First-principles data

[r²SCAN] Ir2ThGe2 [Cmme, no. 67], Sn-for-Ge substitution (5-fold site), sublattice concentration 1/12: substitution energy E_sub = 0.88 eV
[GGA-PBEsol] Al2CuPtRu2 [P4/mmm, no. 123]: C33 = 321.5 GPa, C44 = 122.2 GPa, Poisson's ratio ν_H in the Hill approximation = 0.338
[PET-MAD-S 1.6 (machine-learned potential)] Mo4Ta3 [I4/mmm, no. 139]: volume per atom = 16.6 Å3/atom
[GGA-PBEsol] CoFe2Ge [F-43m, no. 216], Pd-for-Co substitution, sublattice concentration 1/8: substitution energy E_sub = 0.35 eV
[r²SCAN] hexagonal close-packed ruthenium(10-11) surface, t_film = 10.2 Å: calculated electronic band gap = 0.00 eV [measured: bulk Ru (hexagonal, P63/mmc): band gap = 0 eV (a metal, no gap)]
[HSE03] Zr2Ag3 [I4/mmm], (110) surface, 9.5 Å film: WF = 3.99 eV
[r²SCAN] GaAl7Co2Rh2Ir4 [Cm, no. 8], middle pair: minimum Ga–Ga separation = 4.109 Å
[r²SCAN] gadolinium oxyorthosilicate [P21/c, no. 14], Al-for-Si substitution, sublattice concentration 1/4: net spin magnetic moment per cell = 55 μ_B, max. atomic spin moment m_s = 6.938 μ_B
[r²SCAN] Ca2IrInN [P4/mmm], Mn substituting for Ir, 1 in 6: substitution energy E_sub = -0.02 eV
[r2SCAN+D3(BJ)] titanium disulfide [P63mc, no. 186], 2D form, 1-layer slab: energy of cleavage = 0.39 J m-2
[LDA] MgCu2In [P63/mmc], (10-10) surface, 11.3 Å film (remark: doubtful: it includes the strain energy of another functional's geometry): surface energy γ = 1.47 J m-2
[HSE] AgAu5 [P4/mmm, no. 123], Mg-for-Ag substitution, sublattice concentration 1/4: substitution energy E_sub = -1.24 eV
[GGA-PBEsol] Zr3Y5N8 [R-3m, no. 166], neutral Zr monovacancy, 32-atom simulation cell, with respect to the elemental phases: defect formation enthalpy ΔH_f = 6.09 eV
[r²SCAN] Al2W5C3 [R-3m, no. 166], Mo-for-W substitution (site 3 of 3), sublattice concentration 1/20: average distance from the dopant site to its 3 nearest neighbors = 2.135 Å
[GGA-PBEsol] U3ZrS4Se4 [Pm, no. 6]: density ρ = 8.647 g/cm^3, ⟨d_NN⟩ = 2.750 Å, unit-cell edge length a = 7.170 Å, length of lattice vector b = 3.947 Å, unit cell dimension c = 8.478 Å, conventional unit cell angle β = 90.68 deg
[mBEEF] Sn3GaIn12 [P4/mmm, no. 123], neutral In monovacancy (site 5 of 5), supercell of 32 atoms: density of states within about 0.4 eV of the Fermi energy = 0.484 states/eV per atom
[HSE12s] WTa3HfC5(110) surface [I4mm, no. 107], t_film = 8.9 Å: WF = 3.52 eV
[LAK] Ge2Si5(100) surface [C2/m, no. 12], d_slab = 15.7 Å, hydrogen termination: IP = 4.83 eV
[optB86b-vdW] nickel selenide [R-3m, no. 166], 2D form, number of layers: 4: WF = 4.84 eV
[r2SCAN+SOC] Y4TeSe2 [R-3m], neutral Y vacancy (6-fold site), 28-atom cell: density of states within about 0.4 eV of the Fermi energy = 0.609 states/eV per atom
[BEEF-vdW] Ni3La4Sb8 [Fmm2, no. 42], neutral Ni monovacancy (site 1 of 2), 30-atom simulation cell, with respect to the elemental phases (remark: doubtful: it includes the strain energy of another functional's geometry): defect formation enthalpy ΔH_f = 0.52 eV
[r²SCAN] B2 PdCu [Pm-3m], Ga substituting for Cu, 12.5% Ga: density of states within about 0.4 eV of the Fermi energy = 0.386 states/eV per atom
[r2SCAN+SOC] TiZr2C2(010) surface [C2/m, no. 12], t_film = 7.0 Å (remark: doubtful: it includes the strain energy of another functional's geometry): surface energy γ = 1.72 J m-2
[TM] bcc Fe [Im-3m], Sb substituting for Fe, 1 in 32 (remark: doubtful: it includes the strain energy of another functional's geometry): substitution energy E_sub = -0.08 eV